crystal  space group  method  lattice constant a [Å]  lattice constant b [Å]  lattice constant c [Å]  density [g/cm³]  mean distance to the nearest neighbour [Å]  shortest distance from Cu to its first shell of neighbours [Å]
Cu5IrWTi3  Amm2, no. 38  r2SCAN  4.398  4.383  14.24  10.13  2.576  2.505